crystal, space group, system, functional, electron affinity χ [eV]
orthorhombic TeSe(100) slab, P2_12_12_1, 9.5 Å thick, r2SCAN, 4.62